Simulation summary

Within r²SCAN, ReO3 (space group R-3m) is found to have a theoretical band-gap energy of 0.00 eV. In experiments on ReO3 (Pm-3m), the band gap is 0 eV (metallic, no gap).